crystal & symmetry & system & theory & remark & result \\
\hline
tetragonal CoFeLi$_2$P$_2$ & P$\bar{4}$m2 & (001) plane strained biaxially by -1% & PBEsol & - & computed band gap 0.00 eV \\
orthorhombic Ti$_2$N$_2$O & Cmc2$_1$ & +1% axial strain in the [100] direction & PBEsol & - & computed smallest direct gap 2.158 eV \\
cubic SnK$_4$S$_4$ & P$\bar{4}$3m & ε$_{biax}$ = +1.5% in the (001) plane, all other strains zero & PBEsol+D3(BJ) & - & computed band gap 1.95 eV \\
InGaSeS & P3m1 & at 1 GPa & PBE+D3(BJ) & - & hole mass (harmonic mean over directions) 0.203 m_e \\
monoclinic AlWZr$_2$N$_4$ & Cm & - & PET-OMAD-S (machine-learned potential) & - & shear modulus (Hill average) 105.8 GPa; Young's modulus (Hill average) 277.0 GPa; Poisson's ratio (Hill average) 0.309; longitudinal speed of sound in a polycrystal 6.696 km/s; transverse speed of sound in a polycrystal 3.519 km/s; elastic Debye temperature 528.2 K \\
orthorhombic TiSi & Cmmm & (010) plane strained biaxially by -1% & PBE & without LO-TO splitting & highest zone-center phonon frequency 363 cm-1 \\
rhombohedral La$_2$RuBiO$_6$ & R3 & - & SevenNet-0 (machine-learned potential) & - & volume 15.3 Å³/atom \\
monoclinic Al$_2$GaSb$_3$ & Cc & - & PBEsol & - & energy relative to the Imm2 order -0.069 meV/atom \\